amorphous InGaZnO4, In atom (neighbours O at 2.05, 2.09, 2.12, 2.12 and 2.23 Å; nearest metal Zn at 2.97 Å), defect-free, quenched sample 3 by r2SCAN ΔSCF (remark: not checked against measurements; a learned potential made the glass) → core-electron binding energy shift ΔCEBE of In 3d from the In mean in the defect-free film -0.05 eV